Simulation summary

HSE06 gives Co5Hf (space group Cmmm, orthorhombic) (remark: doubtful: the cell isn't fully relaxed) a density of states within about 0.2 eV of the Fermi level of 0.347 states/eV per atom, a spin polarisation near the Fermi level of -8.62 % and a largest spin moment on one atom of 2.038 μB.